Calculated properties

gaseous Ir(acac)(cod), name: (acetylacetonato)(1,5-cyclooctadiene)iridium / G0W0@ωB97X-D3(BJ)//ωB97X-D3(BJ) (remark: not checked against measurements) / electron binding energy of occupied level 37, numbered downward from the highest with degenerate levels taken together: 31.4 eV